Formula & Symmetry & Method & Signed inversion gap at the r2SCAN level (positive if normal, negative if inverted) [eV] \\
\hline
rock-salt ScBi & Fm-3m & r2SCAN with spin-orbit coupling & -1.10 \\